Q: What does TM give for orthorhombic ordered Mg₀.₂Cd₀.₂Zn₀.₆Te in Imm2?
A: The calculated band gap is 1.44 eV.